Relaxed structures from a DFT study of interstitial B at the Σ5 (310)[001] symmetric tilt grain boundary in CsCl-type NiAl; one B atom per 0.52 nm² of boundary, pulled along its normal at 0 K with the lateral lattice held, 112-site bicrystal 5.7 Å across at its narrowest with boundaries 13 Å apart

They can include metastable forms, forms that only their symmetry keeps from distorting, and reference structures, such as a clean host or a free molecule. Many lattices were held, and may come from another functional. Learned potentials proposed many of the starting structures, and made any amorphous part.

A periodic cell (56 Al and 56 Ni atoms), relaxed in r2SCAN with the lattice held, which leaves a tensile stress of 0.0 GPa along z:
112
Lattice="5.7241 0 0 2.862 9.0506 0 0 0 26.1282" pbc="T T T"
Ni 2.855 1.017 0
Ni 5.718 1.018 0
Al 4.288 5.393 0
Al 7.15 5.393 0
Ni 2.858 7.196 1.178
Ni 5.72 7.197 1.178
Al 1.426 2.715 1.273
Al 4.288 2.715 1.273
Al 1.426 0.006 1.851
Al 4.288 0.006 1.85
Ni 2.858 4.574 2.006
Ni 5.721 4.574 2.006
Al 4.29 6.339 2.912
Al 7.152 6.34 2.911
Ni 2.859 1.77 2.965
Ni 5.72 1.77 2.964
Ni 2.859 8.172 3.733
Ni 5.721 8.172 3.733
Al 1.428 3.621 3.849
Al 4.29 3.622 3.849
Al 1.428 0.893 4.734
Al 4.29 0.893 4.734
Ni 2.859 5.439 4.724
Ni 5.721 5.439 4.724
Al 4.291 7.265 5.585
Al 7.153 7.265 5.585
Ni 2.86 2.697 5.678
Ni 5.722 2.697 5.678
Ni 2.86 0.002 6.533
Ni 5.723 0.001 6.533
Al 4.292 4.527 6.533
Al 7.154 4.527 6.533
Ni 2.862 6.357 7.387
Ni 5.724 6.357 7.388
Al 1.43 1.788 7.481
Al 4.293 1.788 7.48
Ni 2.862 3.614 8.342
Ni 5.724 3.615 8.342
Al 4.293 8.16 8.332
Al 7.155 8.16 8.332
Al 4.292 5.431 9.217
Al 7.155 5.432 9.217
Ni 2.862 0.881 9.332
Ni 5.724 0.881 9.333
Ni 2.862 7.284 10.102
Ni 5.724 7.283 10.102
Al 1.431 2.713 10.153
Al 4.293 2.713 10.153
Ni 2.862 4.479 11.059
Ni 5.725 4.479 11.058
Al 4.294 9.047 11.216
Al 7.156 9.046 11.216
Al 4.294 6.337 11.792
Al 7.156 6.337 11.792
Ni 2.862 1.856 11.886
Ni 5.724 1.856 11.886
Al 1.432 3.656 13.065
Al 4.294 3.656 13.064
Ni 2.864 8.033 13.065
Ni 5.726 8.033 13.065
Ni 2.862 1.853 14.242
Ni 5.724 1.853 14.242
Al 4.294 6.334 14.337
Al 7.155 6.334 14.337
Al 4.293 9.043 14.914
Al 7.155 9.043 14.914
Ni 2.861 4.475 15.07
Ni 5.723 4.475 15.07
Al 1.431 2.709 15.975
Al 4.292 2.71 15.975
Ni 2.861 7.279 16.028
Ni 5.723 7.28 16.028
Ni 2.861 0.877 16.796
Ni 5.723 0.877 16.796
Al 4.292 5.428 16.912
Al 7.154 5.428 16.912
Ni 2.861 3.61 17.787
Ni 5.722 3.61 17.786
Al 4.292 8.156 17.797
Al 7.154 8.157 17.798
Al 1.429 1.784 18.648
Al 4.291 1.784 18.648
Ni 2.86 6.352 18.741
Ni 5.722 6.353 18.741
Al 4.29 4.523 19.596
Al 7.152 4.523 19.595
Ni 5.721 9.048 19.596
Ni 8.583 9.049 19.596
Ni 2.859 2.693 20.45
Ni 5.721 2.693 20.451
Al 4.29 7.262 20.544
Al 7.152 7.262 20.544
Al 1.427 0.89 21.395
Al 4.289 0.889 21.395
Ni 2.858 5.435 21.404
Ni 5.721 5.435 21.404
Al 1.427 3.618 22.279
Al 4.29 3.618 22.279
Ni 2.858 8.169 22.396
Ni 5.72 8.169 22.396
Ni 2.858 1.766 23.165
Ni 5.72 1.766 23.165
Al 4.289 6.336 23.216
Al 7.151 6.336 23.216
Ni 2.858 4.571 24.121
Ni 5.72 4.571 24.122
Al 1.426 0.003 24.279
Al 4.288 0.003 24.279
Al 1.426 2.713 24.855
Al 4.288 2.713 24.855
Ni 2.858 7.193 24.949
Ni 5.719 7.193 24.949

A periodic cell (56 Al and 56 Ni atoms), relaxed in r2SCAN with the lattice held, which leaves a tensile stress of 6.8 GPa along z:
112
Lattice="5.7241 0 0 2.862 9.0506 0 0 0 26.9121" pbc="T T T"
Ni 2.86 0.933 -0.001
Ni 5.722 0.933 -0.001
Al 4.29 5.335 0
Al 7.152 5.335 -0.001
Ni 2.861 7.124 1.214
Ni 5.723 7.124 1.214
Al 1.429 2.64 1.304
Al 4.291 2.64 1.304
Al 4.292 8.997 1.921
Al 7.154 8.997 1.921
Ni 2.861 4.508 2.058
Ni 5.723 4.508 2.058
Al 4.292 6.287 3.004
Al 7.155 6.287 3.004
Ni 2.862 1.725 3.058
Ni 5.724 1.725 3.058
Ni 2.861 8.128 3.841
Ni 5.723 8.128 3.841
Al 1.431 3.58 3.957
Al 4.293 3.58 3.957
Al 1.431 0.863 4.879
Al 4.293 0.863 4.879
Ni 2.862 5.401 4.862
Ni 5.724 5.401 4.862
Ni 2.862 2.678 5.839
Ni 5.724 2.678 5.839
Al 4.294 7.241 5.752
Al 7.156 7.241 5.752
Al 1.432 4.519 6.728
Al 4.294 4.519 6.728
Ni 2.863 9.044 6.727
Ni 5.725 9.044 6.727
Ni 2.864 6.361 7.616
Ni 5.726 6.361 7.616
Al 1.432 1.798 7.703
Al 4.294 1.798 7.703
Ni 2.863 3.637 8.594
Ni 5.726 3.637 8.594
Al 4.295 8.177 8.576
Al 7.157 8.177 8.576
Al 4.294 5.459 9.498
Al 7.157 5.459 9.498
Ni 2.864 0.911 9.614
Ni 5.726 0.911 9.614
Ni 2.863 7.314 10.396
Ni 5.725 7.314 10.396
Al 1.432 2.752 10.451
Al 4.294 2.752 10.451
Ni 2.863 4.531 11.397
Ni 5.725 4.531 11.397
Al 1.433 0.043 11.533
Al 4.295 0.043 11.533
Ni 2.863 1.914 12.242
Ni 5.725 1.914 12.242
Al 4.295 6.4 12.15
Al 7.157 6.4 12.15
Al 1.433 3.706 13.456
Al 4.295 3.706 13.455
Ni 2.863 8.108 13.455
Ni 5.725 8.108 13.455
Ni 2.862 1.917 14.67
Ni 5.725 1.917 14.67
Al 4.294 6.401 14.76
Al 7.156 6.401 14.76
Al 1.432 0.045 15.376
Al 4.294 0.045 15.376
Ni 2.862 4.533 15.514
Ni 5.724 4.533 15.514
Al 1.431 2.754 16.46
Al 4.293 2.755 16.46
Ni 2.862 7.317 16.514
Ni 5.724 7.317 16.514
Ni 2.862 0.914 17.296
Ni 5.724 0.914 17.296
Al 4.293 5.461 17.413
Al 7.155 5.461 17.413
Ni 2.861 3.64 18.318
Ni 5.723 3.64 18.318
Al 4.293 8.179 18.334
Al 7.155 8.179 18.334
Al 1.43 1.801 19.208
Al 4.292 1.801 19.207
Ni 2.861 6.363 19.295
Ni 5.723 6.363 19.295
Al 1.43 4.522 20.183
Al 4.292 4.522 20.183
Ni 2.861 9.047 20.182
Ni 5.723 9.047 20.182
Ni 2.86 2.681 21.071
Ni 5.722 2.681 21.071
Al 4.291 7.243 21.159
Al 7.154 7.243 21.159
Al 1.429 0.865 22.031
Al 4.291 0.865 22.031
Ni 2.86 5.404 22.049
Ni 5.722 5.404 22.049
Al 1.429 3.583 22.954
Al 4.291 3.583 22.954
Ni 2.86 8.13 23.07
Ni 5.722 8.13 23.07
Ni 2.86 1.727 23.852
Ni 5.722 1.727 23.852
Al 4.291 6.289 23.907
Al 7.153 6.289 23.907
Ni 2.86 4.51 24.853
Ni 5.722 4.51 24.853
Al 4.291 8.998 24.989
Al 7.153 8.998 24.989
Al 1.428 2.642 25.606
Al 4.291 2.641 25.606
Ni 2.86 7.127 25.698
Ni 5.722 7.127 25.698

A periodic cell (56 Al and 56 Ni atoms), relaxed in r2SCAN with the lattice held, which leaves a tensile stress of 12.0 GPa along z:
112
Lattice="5.7241 0 0 2.862 9.0506 0 0 0 27.6959" pbc="T T T"
Ni 2.856 0.838 -0.002
Ni 5.72 0.837 -0.003
Al 4.289 5.269 -0.002
Al 1.427 2.555 1.335
Al 4.289 2.554 1.334
Ni 2.858 7.043 1.251
Ni 5.721 7.043 1.251
Al 4.289 8.929 1.997
Al 7.151 8.929 1.998
Ni 2.86 4.44 2.102
Ni 5.72 4.44 2.102
Al 4.29 6.235 3.095
Al 7.152 6.234 3.095
Ni 2.858 1.678 3.154
Ni 5.72 1.677 3.153
Ni 2.859 8.082 3.964
Ni 5.72 8.081 3.965
Al 1.429 3.542 4.057
Al 4.291 3.543 4.058
Al 1.429 0.835 5.023
Al 4.291 0.835 5.023
Ni 2.86 5.368 4.997
Ni 5.723 5.368 4.997
Al 4.292 7.218 5.927
Al 7.154 7.219 5.928
Ni 2.861 2.671 5.984
Ni 5.723 2.671 5.986
Al 1.431 4.522 6.922
Al 4.293 4.522 6.923
Ni 2.862 9.048 6.921
Ni 5.724 9.047 6.922
Al 1.431 1.826 7.916
Al 4.293 1.825 7.917
Ni 2.863 6.373 7.859
Ni 5.725 6.374 7.858
Ni 2.863 3.676 8.849
Ni 5.725 3.675 8.848
Al 4.295 8.209 8.821
Al 7.157 8.208 8.821
Al 4.295 5.501 9.786
Al 7.157 5.501 9.786
Ni 2.865 0.962 9.879
Ni 5.727 0.961 9.879
Al 1.434 2.808 10.75
Ni 2.865 7.366 10.689
Ni 5.727 7.365 10.689
Al 4.296 2.808 10.75
Ni 2.865 4.603 11.741
Ni 5.727 4.603 11.741
Al 1.435 0.114 11.845
Al 4.297 0.114 11.845
Al 4.297 6.488 12.509
Al 7.159 6.488 12.509
Ni 2.865 1.998 12.595
Ni 5.728 1.998 12.595
Al 1.435 3.774 13.846
Al 4.297 3.774 13.846
Ni 2.867 8.207 13.845
Ni 5.728 8.206 13.845
Ni 2.865 2.001 15.099
Ni 5.726 2 15.098
Al 4.297 6.489 15.182
Al 7.159 6.488 15.182
Al 1.434 0.115 15.844
Al 4.296 0.114 15.845
Ni 2.865 4.604 15.951
Ni 5.727 4.603 15.951
Al 1.433 2.809 16.943
Al 4.296 2.808 16.944
Ni 2.865 7.365 17.001
Ni 5.727 7.364 17.002
Ni 2.865 0.96 17.811
Ni 5.727 0.96 17.812
Al 4.295 5.5 17.907
Al 7.156 5.5 17.906
Ni 2.863 3.675 18.845
Ni 5.725 3.675 18.845
Al 4.294 8.207 18.871
Al 7.156 8.207 18.871
Al 1.431 1.824 19.775
Al 4.293 1.824 19.775
Ni 2.863 6.372 19.834
Ni 5.724 6.372 19.833
Al 1.43 4.521 20.77
Al 4.292 4.521 20.771
Ni 2.861 9.045 20.769
Ni 5.724 9.046 20.769
Ni 2.86 2.669 21.707
Ni 5.723 2.669 21.706
Al 4.292 7.217 21.765
Al 7.154 7.217 21.765
Al 1.428 0.834 22.668
Al 4.291 0.834 22.668
Ni 2.86 5.367 22.697
Ni 5.722 5.368 22.697
Al 1.429 3.541 23.634
Al 4.291 3.542 23.633
Ni 2.858 8.082 23.727
Ni 5.721 8.081 23.727
Ni 2.858 1.677 24.537
Ni 5.72 1.678 24.537
Al 4.29 6.234 24.598
Al 7.152 6.234 24.599
Ni 2.859 4.44 25.589
Ni 5.72 4.439 25.589
Al 4.289 8.929 25.694
Al 7.151 8.929 25.694
Al 1.427 2.555 26.357
Al 4.289 2.554 26.357
Ni 2.859 7.046 26.443
Ni 5.72 7.045 26.443
Al 7.151 5.269 27.693

A periodic cell (56 Al and 56 Ni atoms), relaxed in r2SCAN with the lattice held, which leaves a tensile stress of 16.0 GPa along z:
112
Lattice="5.7241 0 0 2.862 9.0506 0 0 0 28.4797" pbc="T T T"
Ni 5.725 0.755 -0.003
Ni 2.863 6.957 1.289
Ni 5.725 6.957 1.289
Al 1.431 2.469 1.368
Al 4.293 2.469 1.368
Ni 2.863 4.369 2.148
Ni 5.725 4.369 2.148
Al 4.293 8.854 2.074
Al 7.155 8.854 2.073
Ni 2.862 1.623 3.25
Ni 5.724 1.623 3.25
Al 4.293 6.182 3.185
Al 7.155 6.182 3.185
Ni 2.861 8.035 4.097
Ni 5.724 8.036 4.098
Al 1.431 3.501 4.159
Al 4.293 3.501 4.159
Ni 2.862 5.337 5.131
Ni 5.724 5.337 5.132
Al 1.431 0.807 5.168
Al 4.293 0.807 5.168
Ni 2.862 2.662 6.135
Ni 5.724 2.662 6.134
Al 4.293 7.196 6.104
Al 7.155 7.196 6.104
Al 1.431 4.521 7.116
Al 4.293 4.521 7.116
Ni 2.862 9.046 7.116
Ni 5.724 9.046 7.115
Al 1.43 1.846 8.128
Al 4.292 1.845 8.128
Ni 2.862 6.38 8.099
Ni 5.724 6.38 8.098
Ni 2.862 3.706 9.1
Ni 5.724 3.706 9.101
Al 4.293 8.236 9.063
Al 7.155 8.236 9.063
Ni 2.862 1.007 10.136
Ni 5.724 1.007 10.135
Al 4.292 5.541 10.073
Al 7.155 5.541 10.073
Al 1.43 2.861 11.047
Al 4.292 2.861 11.047
Ni 2.862 7.419 10.981
Ni 5.724 7.419 10.982
Ni 2.861 4.674 12.086
Ni 5.723 4.674 12.085
Al 1.431 0.189 12.159
Al 4.293 0.188 12.159
Ni 2.861 2.087 12.944
Ni 5.723 2.087 12.944
Al 4.293 6.574 12.864
Al 7.155 6.574 12.864
Al 1.431 3.839 14.237
Al 4.293 3.839 14.237
Ni 2.86 8.288 14.237
Ni 5.722 8.288 14.237
Ni 2.861 2.087 15.53
Ni 5.723 2.087 15.53
Al 4.293 6.575 15.608
Al 7.155 6.575 15.608
Al 1.431 0.189 16.314
Al 4.293 0.189 16.314
Ni 2.861 4.675 16.389
Ni 5.723 4.675 16.388
Al 1.431 2.862 17.426
Al 4.293 2.862 17.426
Ni 2.862 7.42 17.49
Ni 5.724 7.42 17.49
Ni 2.863 1.008 18.338
Ni 5.725 1.008 18.338
Al 4.293 5.542 18.4
Al 7.155 5.542 18.4
Ni 2.862 3.707 19.373
Ni 5.724 3.707 19.373
Al 4.293 8.236 19.409
Al 7.155 8.236 19.409
Al 1.431 1.847 20.345
Al 4.293 1.847 20.345
Ni 2.862 6.381 20.375
Ni 5.724 6.381 20.375
Al 1.431 4.522 21.357
Al 4.293 4.522 21.357
Ni 2.862 9.047 21.356
Ni 5.724 9.047 21.355
Ni 2.862 2.663 22.339
Ni 5.724 2.663 22.339
Al 4.294 7.198 22.368
Al 7.156 7.198 22.368
Al 1.431 0.808 23.303
Al 4.293 0.808 23.303
Ni 2.862 5.338 23.341
Ni 5.724 5.338 23.34
Al 1.432 3.502 24.313
Al 4.294 3.502 24.313
Ni 2.862 8.036 24.375
Ni 5.724 8.036 24.375
Ni 2.862 1.624 25.221
Ni 5.724 1.624 25.221
Al 4.294 6.182 25.287
Al 7.156 6.182 25.287
Ni 2.863 4.369 26.325
Ni 5.725 4.37 26.325
Al 4.293 8.855 26.399
Al 7.155 8.855 26.399
Al 1.431 2.469 27.104
Al 4.294 2.469 27.104
Ni 2.863 6.957 27.183
Ni 5.725 6.957 27.183
Ni 2.863 0.756 28.476
Al 4.293 5.205 28.476
Al 7.155 5.205 28.476

A periodic cell (56 Al and 56 Ni atoms), relaxed in r2SCAN with the lattice held, which leaves a tensile stress of 19.3 GPa along z:
112
Lattice="5.7241 0 0 2.862 9.0506 0 0 0 29.2636" pbc="T T T"
Ni 5.727 0.716 -0.001
Al 1.434 2.406 1.403
Al 4.295 2.406 1.403
Ni 2.865 6.881 1.353
Ni 5.727 6.881 1.353
Al 4.296 8.798 2.145
Al 7.157 8.798 2.145
Ni 2.865 4.311 2.204
Ni 5.727 4.312 2.196
Ni 2.865 1.584 3.346
Ni 5.727 1.582 3.343
Al 4.297 6.138 3.287
Al 7.158 6.138 3.287
Ni 2.866 8.004 4.228
Ni 5.728 8.004 4.227
Al 1.433 3.471 4.265
Al 4.297 3.471 4.265
Al 1.434 0.791 5.312
Al 4.297 0.791 5.312
Ni 2.865 5.316 5.274
Ni 5.727 5.317 5.277
Ni 2.866 2.659 6.288
Ni 5.728 2.661 6.292
Al 4.297 7.186 6.279
Al 7.159 7.185 6.279
Ni 0.004 0.001 7.307
Ni 2.866 0.001 7.308
Al 1.435 4.526 7.309
Al 4.296 4.526 7.309
Al 1.435 1.867 8.339
Al 4.296 1.867 8.338
Ni 2.866 6.392 8.33
Ni 5.728 6.392 8.326
Ni 2.866 3.736 9.346
Ni 5.728 3.735 9.341
Al 4.297 8.261 9.303
Al 7.159 8.262 9.304
Ni 2.865 1.048 10.391
Ni 5.727 1.048 10.391
Al 4.297 5.582 10.352
Al 7.158 5.582 10.352
Al 1.434 2.914 11.332
Al 4.297 2.914 11.332
Ni 2.866 7.469 11.269
Ni 5.727 7.47 11.272
Ni 2.865 4.739 12.416
Ni 5.728 4.739 12.419
Al 1.434 0.253 12.473
Al 4.297 0.253 12.473
Al 4.296 6.644 13.213
Al 7.159 6.644 13.213
Ni 2.865 2.169 13.265
Ni 5.728 2.168 13.264
Al 1.434 3.877 14.625
Al 4.297 3.877 14.625
Ni 2.863 8.332 14.626
Ni 5.725 8.332 14.622
Ni 2.864 2.167 15.984
Ni 5.726 2.166 15.985
Al 4.295 6.642 16.035
Al 7.157 6.642 16.035
Al 1.433 0.25 16.777
Al 4.295 0.25 16.777
Ni 2.863 4.737 16.836
Ni 5.726 4.736 16.831
Al 1.433 2.91 17.919
Al 4.295 2.91 17.919
Ni 2.863 7.465 17.977
Ni 5.726 7.465 17.977
Ni 2.863 1.043 18.86
Ni 5.725 1.043 18.86
Al 4.295 5.577 18.899
Al 7.156 5.577 18.898
Ni 2.864 3.731 19.906
Ni 5.726 3.731 19.908
Al 4.294 8.256 19.945
Al 7.157 8.256 19.945
Al 1.432 1.862 20.911
Al 4.294 1.861 20.912
Ni 2.864 6.388 20.924
Ni 5.726 6.387 20.924
Al 1.433 4.521 21.941
Al 4.294 4.52 21.941
Ni 2.864 9.046 21.941
Ni 5.726 9.045 21.941
Ni 2.863 2.654 22.96
Ni 5.725 2.654 22.96
Al 4.295 7.18 22.972
Al 7.157 7.18 22.972
Al 1.433 0.785 23.937
Al 4.294 0.785 23.937
Ni 2.863 5.31 23.976
Ni 5.725 5.311 23.973
Al 1.432 3.465 24.984
Al 4.294 3.465 24.984
Ni 2.863 8 25.024
Ni 5.726 7.999 25.024
Ni 2.863 1.578 25.905
Ni 5.725 1.578 25.904
Al 4.294 6.133 25.962
Al 7.156 6.133 25.962
Ni 2.863 4.307 27.047
Ni 5.725 4.307 27.05
Al 4.294 8.794 27.106
Al 7.157 8.794 27.106
Al 1.432 2.403 27.846
Al 4.294 2.403 27.846
Ni 2.863 6.877 27.895
Ni 5.725 6.877 27.895
Ni 2.865 0.716 29.253
Al 4.294 5.171 29.256
Al 7.156 5.171 29.257

A periodic cell (56 Al and 56 Ni atoms), relaxed in r2SCAN with the lattice held, which leaves a tensile stress of 21.2 GPa along z:
112
Lattice="5.7241 0 0 2.862 9.0506 0 0 0 30.0475" pbc="T T T"
Ni 5.728 0.732 -0.001
Al 1.434 2.35 1.454
Al 4.295 2.351 1.454
Ni 2.865 6.791 1.489
Ni 5.727 6.791 1.49
Al 4.295 8.74 2.236
Al 7.157 8.741 2.236
Ni 2.863 4.247 2.284
Ni 5.725 4.248 2.284
Al 4.295 6.09 3.435
Al 7.157 6.09 3.435
Ni 2.864 1.543 3.453
Ni 5.726 1.542 3.451
Al 1.432 3.434 4.394
Al 4.295 3.434 4.394
Ni 2.864 7.98 4.376
Ni 5.726 7.98 4.374
Ni 2.863 5.289 5.445
Ni 5.725 5.29 5.446
Al 1.433 0.774 5.467
Al 4.295 0.774 5.467
Ni 2.863 2.647 6.463
Ni 5.725 2.647 6.465
Al 4.294 7.173 6.458
Al 7.157 7.172 6.458
Al 1.432 4.523 7.504
Al 4.294 4.523 7.504
Ni 2.863 9.048 7.504
Ni 5.725 9.048 7.506
Ni 2.863 6.399 8.545
Ni 5.725 6.399 8.542
Al 1.431 1.874 8.551
Al 4.293 1.874 8.551
Al 4.293 8.272 9.542
Al 7.155 8.272 9.542
Ni 2.863 3.757 9.564
Ni 5.725 3.757 9.563
Ni 2.861 1.067 10.634
Ni 5.723 1.067 10.636
Al 4.293 5.612 10.615
Al 7.155 5.612 10.615
Al 1.43 2.957 11.574
Al 4.292 2.956 11.574
Ni 2.861 7.504 11.556
Ni 5.723 7.504 11.557
Ni 2.862 4.799 12.725
Ni 5.724 4.799 12.725
Al 1.43 0.306 12.772
Al 4.292 0.306 12.773
Ni 2.86 2.254 13.52
Ni 5.722 2.254 13.519
Al 4.292 6.696 13.554
Al 7.154 6.696 13.554
Al 1.43 3.853 15.014
Al 4.292 3.853 15.014
Ni 2.859 8.315 15.017
Ni 5.721 8.315 15.016
Ni 2.861 2.256 16.512
Ni 5.723 2.256 16.512
Al 4.292 6.697 16.477
Al 7.154 6.696 16.477
Al 1.43 0.306 17.259
Al 4.292 0.307 17.258
Ni 2.862 4.799 17.308
Ni 5.724 4.799 17.308
Al 1.431 2.956 18.458
Al 4.292 2.956 18.457
Ni 2.862 7.505 18.475
Ni 5.723 7.505 18.475
Ni 2.861 1.066 19.397
Ni 5.723 1.067 19.398
Al 4.293 5.612 19.416
Al 7.155 5.612 19.417
Ni 2.863 3.757 20.469
Ni 5.725 3.757 20.468
Al 4.293 8.272 20.491
Al 7.155 8.272 20.491
Al 1.431 1.873 21.481
Al 4.293 1.874 21.482
Ni 2.863 6.399 21.487
Ni 5.725 6.398 21.487
Al 1.432 4.523 22.528
Al 4.294 4.522 22.528
Ni 2.863 9.048 22.529
Ni 5.725 9.048 22.53
Ni 2.863 2.646 23.566
Ni 5.725 2.646 23.569
Al 4.295 7.171 23.574
Al 7.157 7.171 23.574
Al 1.433 0.773 24.565
Al 4.295 0.773 24.566
Ni 2.863 5.288 24.587
Ni 5.725 5.288 24.588
Al 1.432 3.433 25.639
Al 4.294 3.433 25.639
Ni 2.864 7.978 25.659
Ni 5.726 7.978 25.657
Ni 2.864 1.541 26.582
Ni 5.726 1.541 26.58
Al 4.295 6.089 26.598
Al 7.157 6.089 26.598
Ni 2.863 4.246 27.747
Ni 5.726 4.246 27.749
Al 4.295 8.739 27.795
Al 7.157 8.739 27.796
Ni 2.865 6.79 28.543
Ni 5.727 6.791 28.543
Al 1.433 2.349 28.579
Al 4.296 2.349 28.579
Ni 2.867 0.732 30.036
Al 4.295 5.194 30.04
Al 7.157 5.194 30.039

A periodic cell (56 Al and 56 Ni atoms), relaxed in r2SCAN with the lattice held, which leaves a tensile stress of 16.0 GPa along z:
112
Lattice="5.7241 0 0 2.862 9.0506 0 0 0 31.6152" pbc="T T T"
Al 4.292 7.298 0.066
Al 7.154 7.298 0.065
Al 1.43 2.188 1.694
Al 4.292 2.188 1.694
Ni 2.861 6.73 2.095
Ni 5.723 6.73 2.095
Al 4.292 8.449 3.043
Al 7.154 8.449 3.043
Ni 2.863 3.767 3.2
Ni 5.725 3.767 3.2
Ni 2.861 1.254 3.824
Ni 5.724 1.255 3.823
Al 4.293 5.693 3.938
Al 7.155 5.693 3.938
Ni 2.862 7.582 4.951
Ni 5.724 7.582 4.951
Al 1.432 3.008 5.072
Al 4.294 3.008 5.072
Al 1.431 0.374 5.897
Al 4.293 0.374 5.897
Ni 2.863 4.861 5.974
Ni 5.725 4.861 5.974
Al 4.293 6.738 6.872
Al 7.155 6.738 6.872
Ni 2.862 2.141 7.052
Ni 5.724 2.142 7.052
Al 1.431 4.026 7.934
Al 4.293 4.025 7.934
Ni 2.862 8.583 7.867
Ni 5.724 8.583 7.867
Ni 2.862 5.931 8.787
Ni 5.724 5.931 8.787
Al 1.431 1.316 9.019
Al 4.293 1.316 9.019
Ni 2.862 3.179 9.901
Ni 5.724 3.179 9.901
Al 4.293 7.738 9.862
Al 7.155 7.738 9.862
Al 4.293 5.092 10.747
Al 7.155 5.092 10.747
Ni 2.862 0.423 11.081
Ni 5.724 0.423 11.081
Al 1.431 2.344 11.885
Al 4.293 2.344 11.885
Ni 2.863 6.939 11.854
Ni 5.725 6.939 11.854
Ni 2.861 4.269 12.556
Ni 5.723 4.269 12.557
Al 4.293 8.668 13.198
Al 7.155 8.668 13.198
Al 4.293 5.92 13.738
Al 7.156 5.92 13.738
Ni 2.862 1.544 13.81
Ni 5.724 1.544 13.81
Ni 2.862 7.424 15.076
Ni 5.724 7.424 15.076
Al 1.431 1.754 15.874
Al 4.293 1.753 15.874
Al 4.292 6.865 17.499
Al 7.155 6.864 17.499
Ni 2.862 2.322 17.903
Ni 5.724 2.322 17.903
Al 1.431 0.603 18.851
Al 4.293 0.602 18.851
Ni 2.86 5.285 19.007
Ni 5.722 5.285 19.007
Ni 2.861 7.797 19.631
Ni 5.723 7.797 19.63
Al 1.43 3.359 19.746
Al 4.292 3.359 19.746
Ni 2.861 1.47 20.759
Ni 5.723 1.47 20.759
Al 4.291 6.044 20.88
Al 7.153 6.044 20.88
Al 4.292 8.677 21.705
Al 7.154 8.677 21.705
Ni 2.86 4.19 21.782
Ni 5.722 4.19 21.782
Al 1.43 2.313 22.679
Al 4.292 2.313 22.679
Ni 2.861 6.91 22.86
Ni 5.723 6.91 22.86
Ni 2.861 0.469 23.675
Ni 5.723 0.469 23.675
Al 4.292 5.026 23.742
Al 7.154 5.026 23.742
Ni 2.861 3.121 24.595
Ni 5.723 3.121 24.595
Al 4.292 7.735 24.827
Al 7.154 7.735 24.827
Al 1.43 1.314 25.67
Al 4.292 1.314 25.67
Ni 2.861 5.873 25.708
Ni 5.723 5.873 25.708
Al 1.43 3.96 26.555
Al 4.292 3.96 26.555
Ni 2.861 8.628 26.889
Ni 5.723 8.628 26.889
Ni 2.86 2.113 27.661
Ni 5.722 2.113 27.661
Al 4.292 6.708 27.693
Al 7.154 6.708 27.693
Ni 2.861 4.782 28.364
Ni 5.723 4.782 28.364
Al 1.43 0.383 29.006
Al 4.292 0.383 29.006
Al 1.429 3.132 29.546
Al 4.291 3.132 29.546
Ni 2.861 7.508 29.618
Ni 5.723 7.508 29.618
Ni 2.86 1.627 30.882
Ni 5.722 1.627 30.882
